crystal	space group	case	functional	remark	result
Zn9Ir15Co8	P3m1, No. 156	-	r²SCAN	the magnetic order is undecided	largest local moment 2.18 Bohr magnetons; magnetization 0.63 T; unsigned degree of spin polarisation at EF 14 %; energetic preference for ferromagnetism over the lowest-lying alternative ordering 3 meV per magnetic atom
Cs2ZrO3	Cmme	-	r2SCAN+rVV10	-	total magnetic moment per atom 0.00 μB per atom
Zr2MgTbNaB5	P-3m1, No. 164	-	r2SCAN+rVV10, for its lowest face	-	specific surface energy 0.32 J m⁻²; work function Φ 2.92 eV
SiC	P-3m1, No. 164	ion: Cu, by: interstitial, directions: 1	r2SCAN (on a learned potential's structures, which DFT didn't relax again where its forces were small, with any size correction from that potential's own relaxations)	-	migration energy Em of Cu_i along the easiest route 0.56 eV